Calculated properties

Zr3SnS8 in Cm; r²SCAN+D3(BJ); ρ_calc 3.896 g/cm3; average nearest-neighbor distance 2.558 Å; cell length a 24.43 Å; b lattice parameter 3.664 Å; unit cell dimension c 6.382 Å; ∠(a, c) of the conventional cell 104.5 deg